Within optPBE-vdW, a (10-10)-oriented surface of Y2BaS3 in P-3m1 (13.8 Å thick film) is found to have a DOS within ~0.2 eV of E_F of 0.472 states/eV per atom. The (101) surface of Ca5Pd4Ag in P4/mmm (13.7 Å film) was studied in r2SCAN+SOC, where its DOS within ~0.2 eV of E_F equals 0.447 states/eV per atom. A (100)-oriented surface of RuRb2Cl5Br in I4mm (14.1 Å thick film) was studied in WC, where its DOS within ~0.2 eV of E_F equals 0.718 states/eV per atom, its spin polarization near E_F equals -99.99 % and its largest local magnetic moment (spin contribution) equals 1.449 μB. Within rMS-RPBEl, a (100)-oriented surface of Ga2In2Mg7 in C2/m (10.3 Å thick film) (remark: doubtful) is found to have a DOS within ~0.2 eV of E_F of 0.425 states/eV per atom. Within HSE06 hybrid DFT, a (110)-oriented surface of SnRh2 in Pnma (6.7 Å thick film) is found to have a DOS within ~0.2 eV of E_F of 0.493 states/eV per atom. A (101)-oriented surface of ZnAg4Sc5 in P4/mmm (13.2 Å thick film) was studied in HSE06 hybrid DFT, where its DOS within ~0.2 eV of E_F equals 0.598 states/eV per atom. AlAg2Ba in P6_3/mmc was studied in HSE06 hybrid DFT, where its DOS within ~0.2 eV of E_F equals 0.474 states/eV per atom. A (001)-oriented surface of Ga4YMg2 in C2/c (11.5 Å thick film) was studied in DFT (PBEsol), where its DOS within ~0.2 eV of E_F equals 0.517 states/eV per atom. FeMnCaSi2 in I-4m2 was studied in HISS, where its DOS within ~0.2 eV of E_F equals 0.373 states/eV per atom, its spin polarization near E_F equals -9.54 % and its largest local magnetic moment (spin contribution) equals 3.785 μB. The (311) surface of ScRh3 in Pm-3m (3.5 Å film) was studied in DFT-LDA, where its DOS within ~0.2 eV of E_F equals 1.832 states/eV per atom. A (110)-oriented film of ScLa4 (approximately 8 Å thick, {100} in cubic notation, with gadolinium replacing the outermost lanthanum) was studied in HSE06 hybrid DFT, where its DOS within ~0.2 eV of E_F equals 0.922 states/eV per atom, its spin polarization near E_F equals 28.23 % and its largest local magnetic moment (spin contribution) equals 7.659 μB. Within r2SCAN meta-GGA, the (100) surface of Nb2Co2In in P4/mbm (14.0 Å film) is found to have a DOS within ~0.2 eV of E_F of 0.773 states/eV per atom. The (010) surface of Ba2IrO3 in Immm (4.0 Å film) was studied in r2SCAN+D3(BJ), where its DOS within ~0.2 eV of E_F equals 0.501 states/eV per atom. A (101)-oriented film of AlZnY4 (approx. thickness 10 Å, Lu instead of the outermost Y) was studied in WC, where its DOS within ~0.2 eV of E_F equals 1.094 states/eV per atom. Within r2SCAN+D3(BJ), a (111)-oriented surface of In2Pd in Fm-3m (18.3 Å thick film) (remark: doubtful) is found to have a DOS within ~0.2 eV of E_F of 0.395 states/eV per atom. Within DFT (PBEsol), a (110)-oriented surface of Ni5Pt3 in P4/mmm (9.4 Å thick film) is found to have a DOS within ~0.2 eV of E_F of 1.620 states/eV per atom, a spin polarization near E_F of -60.83 % and a largest local magnetic moment (spin contribution) of 0.787 μB. The (100) surface of LaIrSn3 in I4mm (11.9 Å film) was studied in optB88-vdW, where its DOS within ~0.2 eV of E_F equals 0.397 states/eV per atom. Within r2SCAN meta-GGA, ScZrZn2 in Cmcm is found to have a DOS within ~0.2 eV of E_F of 0.737 states/eV per atom. Within DFT (PBEsol), the (11-20) surface of InAuCuBi in P3m1 (4.3 Å film) (remark: doubtful) is found to have a DOS within ~0.2 eV of E_F of 0.570 states/eV per atom. Within HSE06 hybrid DFT, a (001)-oriented surface of GaY2Te in Cmcm (8.2 Å thick film) is found to have a DOS within ~0.2 eV of E_F of 0.616 states/eV per atom. Within r2SCAN meta-GGA, the (100) surface of YbCuSb2 in P4/nmm (12.9 Å film) (remark: doubtful) is found to have a DOS within ~0.2 eV of E_F of 1.352 states/eV per atom. Within HSE06 hybrid DFT, CuPd6As in I4/mmm is found to have a DOS within ~0.2 eV of E_F of 0.396 states/eV per atom. Within optB86b-vdW, a (101)-oriented surface of ZnRh3Cr2 in P4/mmm (11.3 Å thick film) (remark: doubtful) is found to have a DOS within ~0.2 eV of E_F of 1.086 states/eV per atom, a spin polarization near E_F of 41.76 % and a largest local magnetic moment (spin contribution) of 2.250 μB. Within r2SCAN meta-GGA, a (101)-oriented surface of CrNb4Si3 in I4/mcm (10.9 Å thick film) is found to have a DOS within ~0.2 eV of E_F of 0.631 states/eV per atom.